Crystal	Symmetry	System	Theory	Remark	Result	measured
Ga4N3Cl3	Cm	2D sheet, 1L nanosheet	PBE+D3(BJ)	-	formation energy -0.56 eV per atom	-
AlGaCu	F-43m	neutral copper vacancy, 24 atoms/cell	PBE+D3	-	electronic density of states near the Fermi level (within about 0.4 eV) 0.308 states/eV per atom	-
SnInAg(11-20)	P3m1	slab thickness = 8.5 Å	GGA-PBE	-	mean nearest-neighbour (NN) spacing 2.920 angstrom; film thickness (nucleus to nucleus) 6.971 angstrom; shortest nearest-neighbor distance 2.809 angstrom	-
CdIrLa	P-62m	-	optB88-vdW	doubtful: it includes the strain energy of another functional's geometry	formation energy -0.61 eV per atom	-
Zn3SSe2	P63mc	(10-10) surface, 3.4 Å film	RPBE	-	calculated smallest direct gap 2.508 eV	-
GaInPSb(11-20)	P3m1	slab thickness = 4.3 Å	GGA-PBE	-	ionization potential (IP) 5.23 eV	-
TiHf2CN2(11-20)	P3m1	slab thickness = 9.5 Å	GGA-PBEsol	-	γ_surf 3.32 J/m^2	-
BiSbS3	-	silicon on the bismuth site in a sheet, 1 of 4 replaced	GGA-PBE	doubtful	electron work function 4.76 eV	-
Hf3S4Se2	C2/m	sheet, 2 layers	PBE+D3(BJ)	-	ionization potential (IP) 5.82 eV	-
BaZrO3	I4/mcm	N substituting for O (site 1 of 2), 1 in 18	DFT-LDA	doubtful: it includes the strain energy of another functional's geometry	substitutional energy 5.34 eV	-
Sb2AsClBr2	Pmn21	-	PBE+D3(BJ)	doubtful: the cell's symmetry or starting geometry may have kept it from a lower structure	mean nearest-neighbour (NN) spacing 2.763 angstrom	-
cubic BAs(110)	F-43m	slab thickness = 15.3 Å	HSE	-	calculated smallest direct gap 2.230 eV	bulk BAs (F-43m): smallest direct gap = 4.12 eV (298 K, ellipsometry)
Al3In2As5	C2	tin on the aluminum site (site 1 of 2), 1 of 9 replaced	r²SCAN	-	calculated width of the largest electronic gap close to EF 0.947 eV; calculated HOMO-LUMO gap 0.000 eV	-
TiSi3O8	Immm	-	DFT-LDA	doubtful: it includes the strain energy of another functional's geometry	formation energy -3.07 eV per atom	-
VTi3ZrN5	I4mm	-	r²SCAN	-	electronic density of states near the Fermi level (within about 0.2 eV) 0.431 states/eV per atom; spin polarisation near the Fermi level 9.00 %; largest atomic spin magnetic moment 1.383 Bohr magnetons	-
SnGeO4(010)	Cmmm	slab thickness = 13.1 Å	HSE06@PBE	-	ionization potential (IP) 8.80 eV	-
Na3AsS4	I-43m	(001) surface, 17.5 Å film	HSE06@PBE	-	calculated smallest direct gap 2.685 eV	-
Sn5S3Se7	Cm	-	PBE+D3(BJ)	-	atomic volume 24.7 A^3/atom	-
PdNiGeSi	Pmn21	(100) surface, 3.4 Å film	DFT-LDA	-	electronic density of states near the Fermi level (within about 0.2 eV) 0.484 states/eV per atom	-
Ga3ScO6	Cm	neutral oxygen vacancy (next to 2 Ga and 1 Sc), 30-atom supercell, elemental reference states	SevenNet-l3i5+D3(BJ) (machine-learned potential)	-	formation enthalpy 5.18 eV	-
MgCd2SeTe2	Cm	(010) surface, 4.5 Å film	LAK	-	electron affinity 3.26 eV	-
Si5GeN8	I-4	-	PET-OMAD-S+D3(BJ) (machine-learned potential)	-	atomic volume 9.7 A^3/atom	-
BiInS3	-	Sn substituting for In in a sheet, 1 in 7	GGA-PBEsol	-	substitutional energy 0.72 eV	-
ScAuSi	P-62m	-	PET-OMAD-S (machine-learned potential)	-	formation energy -0.84 eV per atom	-
GaSe	-	bromine on the selenium site in a sheet, 1 of 18 replaced	GGA-PBE	doubtful	electron work function 3.77 eV	-
PdLi2H4(101)	I4/mmm	slab thickness = 11.0 Å	GGA-PBE	-	calculated smallest direct gap 1.921 eV	-
Ga2PAs(100)	P-4m2	slab thickness = 13.7 Å	PBEsol+D3	-	ionization potential (IP) 4.94 eV	-
1T-HfSe2	P-3m1	sheet, 4 layers	PBE+D3(BJ)	-	cleavage energy Ecl 0.47 J/m^2	-
AuCoSi2(100)	Pmn21	slab thickness = 7.0 Å	GGA-PBEsol	-	mean nearest-neighbour (NN) spacing 2.270 angstrom; film thickness (nucleus to nucleus) 5.793 angstrom; shortest nearest-neighbor distance 2.185 angstrom	-
Pt3NiTi4Si4	P-43m	-	GGA-PBE	-	G_VRH 73.66 GPa; polycrystalline Young's modulus (Hill) 192.0 GPa; frequency of the highest optical mode at Γ in the computed cell 369.4 cm^-1; ΔH_mix relative to TiNiSi (F-43m) and TiPtSi (F-43m) 11.78 meV/atom; νH 0.304; longitudinal sound velocity vl (polycrystalline) 5.722 km s⁻¹	-
W4SeTe7	P3m1	neutral tungsten vacancy (site 4 of 4), 36-atom supercell, elemental reference states	rVV10	-	formation enthalpy 2.51 eV	-
Al2NiCo(110)	P4/mmm	slab thickness = 6.1 Å	GGA-PBEsol	doubtful: it includes the strain energy of another functional's geometry	γ_surf 2.20 J/m^2	-